Relaxed structures from a DFT study of Al substituting for Hf at the (011) twin boundary in monoclinic HfO2

They can include metastable forms and reference structures, such as a clean host or a free molecule. Learned potentials proposed many of the starting structures, and made any amorphous part.

A periodic cell (AlHf107O216, charge -1), relaxed in r2SCAN:
324
Lattice="9.3556 -7.3571 0 5.9847 7.3571 0 -0.0218 0.1695 32.8333" pbc="T T T"
O 9.681 -6.724 0.24
O 5.44 0.634 0.24
O 10.553 0.632 0.24
O 5.981 -1.952 1.129
O 11.095 -1.953 1.128
O 6.853 5.405 1.128
O 3.063 0.951 1.448
O 8.178 0.95 1.447
O 13.29 0.952 1.447
Hf 9.048 -4.999 1.498
O 8.359 -2.89 1.473
Hf 4.805 2.357 1.498
Hf 9.92 2.357 1.497
O 4.117 4.466 1.473
O 9.23 4.466 1.473
Hf 4.357 -0.865 1.678
Hf 9.472 -0.865 1.677
Hf 14.585 -0.865 1.676
O 5.667 -4.42 2.333
O 10.78 -4.42 2.335
O 6.539 2.936 2.332
O 9.585 -6.729 2.706
O 5.344 0.628 2.706
O 10.458 0.63 2.706
Hf 6.811 -2.782 2.989
Hf 11.925 -2.782 2.986
Hf 7.683 4.575 2.986
O 2.736 -0.859 3.218
O 7.85 -0.859 3.219
O 12.965 -0.856 3.218
O 7.949 -4.643 3.383
Hf 2.095 1.174 3.377
Hf 7.21 1.174 3.374
Hf 12.324 1.176 3.375
O 3.705 2.712 3.383
O 8.82 2.712 3.383
O 5.034 -1.898 3.49
O 10.149 -1.894 3.486
O 5.908 5.461 3.486
O 10.369 -5.429 4.932
O 6.132 1.933 4.928
O 11.244 1.936 4.931
O 7.439 -2.729 5.012
O 12.557 -2.726 5.007
O 8.314 4.629 5.01
Hf 3.93 -1.235 5.087
Hf 9.041 -1.235 5.084
Hf 14.16 -1.231 5.084
O 3.265 0.8 5.169
O 8.378 0.802 5.171
O 13.493 0.806 5.168
Hf 8.585 -4.593 5.449
Hf 4.345 2.762 5.444
Hf 9.455 2.762 5.446
O 9.733 -3.001 6.035
O 5.668 -0.648 5.992
O 10.781 -0.64 5.986
O 5.488 4.357 6.043
O 6.542 6.714 5.99
O 4.614 -3.002 6.052
Hf 1.698 0.928 6.691
Hf 6.806 0.927 6.687
Hf 11.921 0.931 6.686
O 7.017 -4.491 6.931
Hf 11.496 -2.442 6.942
O 2.771 2.862 6.921
O 7.886 2.865 6.928
Hf 6.377 -2.448 6.962
O 13.06 -0.953 7.044
Hf 7.253 4.91 6.955
O 2.834 -0.964 7.056
O 7.942 -0.969 7.053
O 9.298 -5.528 7.25
O 5.046 1.814 7.23
O 10.16 1.818 7.241
O 5.231 -1.814 8.527
O 10.327 -1.827 8.501
O 6.103 5.54 8.51
O 2.342 0.963 8.706
O 7.458 0.965 8.7
O 12.558 0.969 8.706
Hf 8.144 -4.918 8.838
O 7.5 -2.866 8.84
O 12.614 -2.854 8.794
Hf 3.905 2.455 8.823
Hf 9.017 2.452 8.827
O 8.379 4.49 8.826
Hf 3.473 -0.921 9.097
Hf 8.584 -0.919 9.089
Hf 13.707 -0.92 9.08
O 5.678 2.996 9.694
O 10.787 3.007 9.718
O 8.856 -6.72 9.771
O 9.873 -4.36 9.78
O 4.622 0.65 9.763
O 9.726 0.652 9.777
Hf 5.939 -2.753 10.343
Hf 11.051 -2.759 10.305
Hf 6.804 4.604 10.33
O 1.869 -0.832 10.57
O 7.016 -0.794 10.597
O 12.107 -0.802 10.563
Hf 1.263 1.232 10.716
Hf 6.349 1.247 10.7
Hf 11.466 1.241 10.699
O 2.84 2.784 10.703
O 7.093 -4.639 10.766
O 4.147 -1.923 10.846
O 9.264 -1.918 10.824
O 7.957 2.741 10.753
O 4.984 5.39 10.8
O 2.641 0.874 12.31
O 5.293 1.924 12.287
O 10.37 1.937 12.281
O 9.525 -5.624 12.373
O 6.584 -2.711 12.381
O 11.649 -2.725 12.353
Hf 8.201 -1.171 12.397
Hf 13.225 -1.228 12.368
Hf 3.058 -1.113 12.403
O 7.445 4.652 12.384
O 12.645 0.834 12.539
O 7.58 0.869 12.543
Hf 7.766 -4.603 12.792
Hf 3.437 2.744 12.787
Hf 8.588 2.803 12.791
O 5.707 6.632 13.001
O 4.96 -0.624 13.066
O 10.057 -0.62 13.063
O 8.875 -2.954 13.421
O 4.59 4.387 13.419
O 9.671 4.486 13.532
Al 9.661 -6.763 14.023
Hf 5.949 0.883 14.09
Hf 11.047 0.865 14.097
O 1.943 -0.705 14.245
Hf 6.309 4.99 14.226
O 6.218 -4.47 14.278
O 11.387 -4.356 14.323
Hf 5.491 -2.352 14.261
Hf 10.608 -2.383 14.302
O 12.32 -0.969 14.319
O 7.234 -0.937 14.315
O 7.056 2.892 14.3
O 8.578 -5.463 14.634
O 9.44 1.975 14.639
O 4.324 1.926 14.651
O 4.834 -0.671 15.544
O 9.98 -0.599 15.543
O 5.678 6.79 15.454
Hf 2.894 -0.982 16.031
O 7.481 4.722 15.999
Hf 7.478 -4.614 16.065
O 6.626 -2.7 16.055
O 11.746 -2.673 16.13
Hf 8.101 -1.035 16.132
Hf 13.193 -1.045 16.141
Hf 3.18 2.734 16.068
Hf 8.341 2.804 16.071
O 7.099 0.954 16.179
O 12.215 0.956 16.169
O 9.133 -2.91 16.298
O 4.899 4.479 16.288
O 3.951 -2.932 16.356
O 2.124 0.941 16.376
O 8.602 -5.406 17.562
O 9.454 1.942 17.555
O 4.394 2 17.573
Hf 5.378 -2.521 17.786
Hf 10.532 -2.522 17.841
Hf 6.286 4.825 17.806
O 1.862 -1.073 17.904
O 6.974 -1.043 17.898
O 12.075 -1.007 17.927
O 7.098 2.893 17.941
O 6.2 -4.488 17.954
O 11.308 -4.474 18.003
Hf 0.891 0.875 18.081
Hf 5.98 0.878 18.071
Hf 11.09 0.891 18.069
O 9.595 -0.696 18.32
O 5.356 6.661 18.279
O 4.53 -0.686 18.382
O 8.964 -3.082 19.071
O 4.729 4.296 19.065
O 9.85 4.268 19.086
Hf 7.742 -4.643 19.411
Hf 3.517 2.722 19.41
Hf 8.618 2.714 19.415
O 2.401 0.807 19.635
O 7.503 0.815 19.623
O 12.621 0.823 19.634
Hf 3.029 -1.245 19.727
Hf 8.125 -1.243 19.726
Hf 13.258 -1.225 19.729
O 6.583 -2.692 19.851
O 11.703 -2.666 19.852
O 5.149 1.574 19.948
O 10.25 1.552 19.939
O 7.453 4.66 19.855
O 9.375 -5.807 19.953
O 4.311 -1.591 21.279
O 9.426 -1.586 21.267
O 5.192 5.778 21.269
O 7.077 -4.653 21.444
O 2.834 2.711 21.438
O 7.951 2.699 21.444
Hf 1.262 1.256 21.515
Hf 6.373 1.256 21.517
Hf 11.487 1.256 21.517
O 1.933 -0.762 21.633
O 7.044 -0.759 21.629
O 12.165 -0.755 21.633
Hf 5.935 -2.72 21.838
Hf 11.049 -2.715 21.841
Hf 6.81 4.639 21.842
O 9.814 -4.267 22.261
O 5.572 3.09 22.264
O 10.683 3.086 22.259
O 4.732 0.716 22.647
O 9.846 0.713 22.648
O 8.978 -6.641 22.654
Hf 3.503 -0.831 23.083
Hf 8.614 -0.832 23.08
Hf 13.731 -0.829 23.084
O 7.506 -2.791 23.309
O 12.62 -2.79 23.31
O 8.377 4.563 23.312
Hf 8.173 -4.818 23.384
Hf 3.93 2.54 23.384
Hf 9.043 2.536 23.385
O 2.372 1.079 23.506
O 7.484 1.076 23.507
O 12.598 1.079 23.507
O 5.141 -1.932 23.676
O 10.254 -1.93 23.672
O 6.011 5.426 23.675
O 9.415 -5.215 24.949
O 5.171 2.139 24.948
O 10.286 2.14 24.948
O 2.832 -0.875 25.118
O 7.947 -0.876 25.117
O 13.06 -0.874 25.118
Hf 6.385 -2.331 25.216
Hf 11.498 -2.33 25.216
Hf 7.256 5.026 25.217
O 7.049 -4.357 25.31
O 2.806 3.001 25.309
O 7.919 2.998 25.311
Hf 1.7 1.041 25.522
Hf 6.813 1.04 25.523
Hf 11.928 1.041 25.523
O 5.585 -0.508 25.972
O 10.699 -0.507 25.971
O 6.456 6.85 25.971
O 4.751 -2.881 26.367
O 9.864 -2.881 26.365
O 5.622 4.476 26.366
Hf 8.623 -4.429 26.763
Hf 4.381 2.927 26.763
Hf 9.494 2.927 26.764
O 3.265 0.969 26.986
O 8.379 0.969 26.986
O 13.492 0.969 26.986
Hf 3.941 -1.047 27.084
Hf 9.054 -1.047 27.084
Hf 14.168 -1.047 27.085
O 7.484 -2.504 27.179
O 12.597 -2.504 27.178
O 8.355 4.853 27.179
O 10.236 -5.568 27.353
O 5.994 1.788 27.353
O 11.107 1.788 27.353
O 5.175 -1.337 28.678
O 10.288 -1.337 28.678
O 6.046 6.021 28.678
O 7.978 -4.471 28.773
O 3.735 2.886 28.773
O 8.849 2.886 28.773
Hf 2.178 1.444 28.873
Hf 7.292 1.443 28.873
Hf 12.406 1.444 28.873
O 2.803 -0.609 28.981
O 7.917 -0.609 28.981
O 13.03 -0.609 28.981
Hf 6.807 -2.502 29.186
Hf 11.92 -2.502 29.185
Hf 7.678 4.855 29.186
O 5.59 -4.069 29.545
O 10.703 -4.069 29.545
O 6.461 3.288 29.544
O 0.728 0.904 30.321
O 5.841 0.904 30.321
O 10.955 0.904 30.321
Hf 4.327 -0.68 30.539
Hf 9.441 -0.68 30.539
Hf 14.554 -0.68 30.539
O 8.352 -2.659 30.642
O 4.11 4.698 30.642
O 9.223 4.698 30.642
O 3.349 1.221 30.697
O 8.463 1.221 30.696
O 13.576 1.221 30.697
Hf 9.129 -4.625 30.775
Hf 4.887 2.732 30.775
Hf 10 2.732 30.775
O 5.958 -1.745 31.055
O 11.072 -1.745 31.054
O 6.829 5.612 31.054
O 10.525 -4.253 32.293
O 6.283 3.104 32.291
O 11.395 3.104 32.293
O 3.19 -0.766 32.433
O 8.303 -0.766 32.432
O 13.417 -0.766 32.433
O 7.902 -4.482 32.522
Hf 7.091 -2.564 32.53
Hf 12.205 -2.565 32.529
Hf 2.18 1.235 32.457
Hf 7.293 1.235 32.457
Hf 12.407 1.235 32.457
O 3.66 2.874 32.522
O 8.774 2.874 32.522
Hf 7.962 4.792 32.529

A periodic cell (AlHf107O216, charge -1), relaxed in r2SCAN:
324
Lattice="9.3556 -7.3571 0 5.9847 7.3571 0 -0.0218 0.1695 32.8333" pbc="T T T"
O 9.637 -6.746 0.26
O 5.395 0.612 0.26
O 10.508 0.612 0.261
O 5.944 -1.967 1.146
O 11.057 -1.967 1.147
O 6.814 5.39 1.146
Hf 9.011 -5.013 1.509
O 8.321 -2.905 1.485
O 3.025 0.936 1.463
O 8.139 0.936 1.464
O 13.252 0.935 1.464
Hf 4.769 2.345 1.509
Hf 9.883 2.344 1.509
O 4.079 4.453 1.486
O 9.192 4.452 1.485
Hf 4.321 -0.878 1.692
Hf 9.434 -0.878 1.694
Hf 14.547 -0.879 1.693
O 10.745 -4.434 2.346
O 6.503 2.923 2.346
O 11.617 2.923 2.347
O 9.549 -6.741 2.725
O 5.307 0.616 2.725
O 10.421 0.616 2.727
Hf 6.78 -2.795 3.002
Hf 11.892 -2.795 3.005
Hf 7.65 4.562 3.002
O 2.704 -0.87 3.235
O 7.817 -0.87 3.236
O 12.93 -0.87 3.237
O 7.914 -4.655 3.4
Hf 2.061 1.163 3.39
Hf 7.174 1.164 3.392
Hf 12.289 1.163 3.392
O 3.672 2.703 3.399
O 8.786 2.703 3.399
O 5.003 -1.912 3.504
O 10.115 -1.912 3.507
O 5.873 5.446 3.505
O 10.347 -5.426 4.948
O 6.103 1.929 4.948
O 7.417 -2.737 5.027
O 12.528 -2.737 5.03
O 11.22 1.929 4.95
O 8.289 4.62 5.026
Hf 3.907 -1.241 5.101
Hf 9.018 -1.239 5.104
Hf 14.128 -1.243 5.102
O 3.236 0.795 5.184
O 8.351 0.796 5.184
O 13.465 0.795 5.187
Hf 8.558 -4.602 5.463
Hf 4.314 2.755 5.462
Hf 9.43 2.754 5.46
O 5.65 -0.651 5.999
O 10.762 -0.651 6.003
O 6.519 6.705 5.998
O 4.59 -3.007 6.072
O 9.699 -3.007 6.077
O 5.461 4.348 6.067
Hf 1.669 0.922 6.702
Hf 6.786 0.925 6.707
Hf 11.901 0.923 6.709
O 2.748 2.863 6.95
O 7.865 2.859 6.943
O 6.993 -4.495 6.95
Hf 6.362 -2.448 6.969
Hf 11.465 -2.448 6.981
Hf 7.23 4.904 6.963
O 2.811 -0.966 7.067
O 7.926 -0.962 7.071
O 13.035 -0.966 7.073
O 9.263 -5.554 7.255
O 5.017 1.804 7.256
O 10.135 1.801 7.255
O 5.231 -1.802 8.536
O 10.338 -1.795 8.548
O 6.082 5.546 8.527
O 2.319 0.962 8.719
O 7.442 0.966 8.72
O 12.549 0.967 8.729
Hf 8.135 -4.902 8.85
O 7.5 -2.855 8.838
O 12.598 -2.862 8.85
Hf 9.012 2.45 8.846
Hf 3.879 2.454 8.844
O 8.364 4.489 8.832
Hf 3.465 -0.929 9.095
Hf 8.582 -0.91 9.11
Hf 13.679 -0.924 9.106
O 9.904 -4.352 9.717
O 5.653 2.998 9.708
O 10.792 3.015 9.709
O 8.836 -6.712 9.796
O 4.588 0.648 9.795
O 9.718 0.661 9.815
Hf 5.956 -2.746 10.346
Hf 6.787 4.601 10.325
Hf 11.04 -2.755 10.381
O 1.885 -0.823 10.572
O 7.01 -0.786 10.611
O 12.112 -0.792 10.615
Hf 1.235 1.229 10.693
Hf 6.326 1.244 10.715
Hf 11.478 1.268 10.722
O 7.096 -4.593 10.776
O 4.147 -1.941 10.84
O 9.237 -1.944 10.85
O 2.823 2.748 10.77
O 7.935 2.74 10.755
O 4.988 5.406 10.84
O 9.507 -5.428 12.28
O 5.226 1.929 12.289
O 10.376 1.995 12.278
O 6.631 -2.684 12.401
O 11.631 -2.703 12.44
Hf 3.06 -1.158 12.389
Hf 8.22 -1.131 12.433
Hf 13.267 -1.147 12.41
O 7.434 4.653 12.368
O 2.433 0.828 12.475
O 7.541 0.888 12.55
O 12.679 0.907 12.546
Hf 7.814 -4.479 12.841
Hf 3.416 2.801 12.827
Hf 8.573 2.8 12.79
O 4.922 -0.598 13.035
O 10.064 -0.513 13.014
O 5.793 6.745 13.017
O 8.985 -2.825 13.545
O 4.564 4.459 13.486
O 9.695 4.452 13.467
Al 10.567 -2.006 14.13
Hf 0.802 0.88 14.108
Hf 5.9 0.899 14.098
Hf 11.061 0.956 14.081
Hf 5.472 -2.329 14.224
Hf 6.339 5.016 14.21
O 11.322 -4.737 14.276
O 6.182 -4.435 14.278
O 2.064 -0.929 14.317
O 7.164 -0.923 14.308
O 12.201 -0.916 14.261
O 7.032 2.903 14.277
O 8.53 -5.386 14.666
O 4.348 2.008 14.694
O 9.402 1.979 14.654
O 4.762 -0.662 15.515
O 9.863 -0.726 15.487
O 5.583 6.636 15.503
O 11.465 -2.733 15.844
Hf 7.379 -4.59 16.107
O 6.444 -2.698 16.056
Hf 8.021 -1.095 16.126
Hf 13.05 -1.144 16.064
Hf 3.068 2.748 16.051
Hf 8.242 2.754 16.088
O 7.326 4.647 16.059
Hf 2.907 -1.082 16.159
O 1.874 0.889 16.237
O 7.017 0.942 16.174
O 12.107 0.94 16.157
O 9.8 4.402 16.435
O 4.604 4.391 16.479
O 8.817 -2.977 16.552
O 8.496 -5.477 17.58
O 4.24 1.895 17.566
O 9.378 1.902 17.566
Hf 5.319 -2.565 17.849
Hf 10.403 -2.579 17.763
Hf 6.158 4.784 17.839
O 11.235 -4.489 17.946
O 1.759 -1.1 17.932
O 6.87 -1.059 17.92
O 11.995 -1.104 17.864
O 6.126 -4.521 17.971
O 6.989 2.837 17.972
Hf 0.769 0.81 18.094
Hf 5.883 0.849 18.062
Hf 11.014 0.831 18.059
O 4.376 -0.742 18.301
O 9.517 -0.737 18.306
O 5.294 6.613 18.373
O 9.777 4.226 19.138
O 8.931 -3.13 19.163
O 4.673 4.218 19.158
Hf 7.68 -4.679 19.424
Hf 3.419 2.671 19.404
Hf 8.536 2.666 19.425
O 2.298 0.774 19.632
O 7.421 0.779 19.635
O 12.524 0.759 19.619
Hf 2.931 -1.286 19.741
Hf 8.063 -1.277 19.731
Hf 13.159 -1.287 19.742
O 6.504 -2.718 19.848
O 11.619 -2.717 19.853
O 5.044 1.493 19.943
O 10.163 1.496 19.942
O 7.369 4.627 19.863
O 9.29 -5.851 19.963
O 4.244 -1.601 21.279
O 9.36 -1.588 21.282
O 5.106 5.755 21.285
O 6.992 -4.696 21.441
O 2.751 2.663 21.443
Hf 1.18 1.22 21.526
Hf 6.289 1.215 21.514
Hf 11.401 1.217 21.513
O 7.865 2.661 21.45
O 1.855 -0.795 21.64
O 6.969 -0.796 21.637
O 12.081 -0.791 21.643
Hf 5.853 -2.752 21.843
Hf 10.964 -2.752 21.837
Hf 6.717 4.602 21.848
O 9.727 -4.3 22.26
O 5.484 3.051 22.254
O 10.598 3.056 22.252
O 8.903 -6.674 22.673
O 4.658 0.681 22.666
O 9.774 0.686 22.668
Hf 3.426 -0.863 23.089
Hf 8.539 -0.86 23.088
Hf 13.65 -0.86 23.091
O 7.424 -2.826 23.311
O 12.536 -2.825 23.311
O 8.294 4.533 23.313
Hf 8.095 -4.851 23.393
Hf 3.851 2.507 23.389
Hf 8.966 2.507 23.391
O 2.294 1.046 23.516
O 7.407 1.046 23.515
O 12.521 1.048 23.515
O 5.058 -1.974 23.681
O 10.171 -1.969 23.682
O 5.927 5.384 23.686
O 9.343 -5.239 24.957
O 5.101 2.118 24.954
O 10.215 2.119 24.956
O 2.759 -0.906 25.127
O 7.872 -0.907 25.128
O 12.985 -0.907 25.128
Hf 6.311 -2.36 25.221
Hf 11.422 -2.36 25.219
Hf 7.181 4.997 25.222
O 6.977 -4.385 25.32
O 2.734 2.972 25.319
O 7.848 2.972 25.319
Hf 1.627 1.013 25.532
Hf 6.74 1.013 25.53
Hf 11.854 1.013 25.53
O 5.509 -0.535 25.972
O 10.623 -0.534 25.974
O 6.382 6.823 25.974
O 4.682 -2.908 26.38
O 9.795 -2.908 26.38
O 5.554 4.449 26.381
Hf 8.553 -4.456 26.772
Hf 4.311 2.901 26.77
Hf 9.425 2.901 26.771
O 3.195 0.942 26.994
O 8.308 0.942 26.993
O 13.422 0.942 26.994
Hf 3.872 -1.074 27.093
Hf 8.985 -1.074 27.093
Hf 14.098 -1.074 27.093
O 7.414 -2.53 27.189
O 12.527 -2.53 27.189
O 8.286 4.827 27.189
O 10.167 -5.597 27.364
O 5.924 1.76 27.363
O 11.038 1.76 27.364
O 5.112 -1.362 28.687
O 10.225 -1.362 28.687
O 5.983 5.996 28.687
O 7.914 -4.496 28.784
O 3.671 2.861 28.783
O 8.785 2.861 28.783
Hf 2.114 1.419 28.882
Hf 7.227 1.419 28.881
Hf 12.341 1.419 28.882
O 2.741 -0.632 28.993
O 7.854 -0.632 28.993
O 12.968 -0.632 28.993
Hf 6.744 -2.526 29.197
Hf 11.858 -2.527 29.196
Hf 7.616 4.831 29.196
O 5.528 -4.093 29.556
O 10.641 -4.094 29.557
O 6.399 3.264 29.556
O 0.664 0.88 30.33
O 5.776 0.88 30.328
O 10.89 0.88 30.329
Hf 4.27 -0.701 30.546
Hf 9.383 -0.701 30.546
Hf 14.497 -0.701 30.546
O 8.293 -2.682 30.652
O 3.288 1.201 30.71
O 8.401 1.201 30.709
O 13.514 1.201 30.709
O 4.051 4.676 30.652
O 9.164 4.675 30.652
Hf 9.071 -4.648 30.787
Hf 4.829 2.71 30.786
Hf 9.942 2.709 30.786
O 5.899 -1.769 31.068
O 11.012 -1.769 31.069
O 6.77 5.588 31.068
O 10.467 -4.277 32.309
O 6.226 3.08 32.308
O 11.339 3.08 32.309
O 3.14 -0.784 32.444
O 8.254 -0.784 32.444
O 13.367 -0.784 32.444
O 7.85 -4.5 32.538
Hf 7.045 -2.579 32.541
Hf 12.157 -2.579 32.542
Hf 2.134 1.217 32.475
Hf 7.248 1.217 32.476
Hf 12.361 1.217 32.476
O 3.608 2.858 32.538
O 8.722 2.857 32.538
Hf 7.915 4.777 32.541
